[DFT (r2SCAN)] Ce4US10 (space group I4/m): mean atomic volume = 23.4 A^3/atom
[DFT (r2SCAN)] Mg2Ga5Al2 (space group P-1, no. 2): mean atomic volume = 18.8 A^3/atom